Calculated properties

crystal  symmetry  system  theory  remark  isotropic ¹⁷O hyperfine coupling a [MHz]  axial ¹⁷O hyperfine coupling b (A∥ = a + 2b) [MHz]  quadrupole coupling eQVzz/h of ¹⁷O [MHz]  net spin on the atom (in its Voronoi cell) [electrons]
α-quartz SiO2  P3221  missing silicon atom, charge -1, spin 1/2, about C1 symmetry, nucleus: O with 1 O at 1.44 Å and 1 Si at 1.74 Å, part of the defect, 2.92 Å from the atom with the most spin  PBEsol on HSE06 geometries  this charge is never the stable one  -3.66  -15.7  -18.8  0.090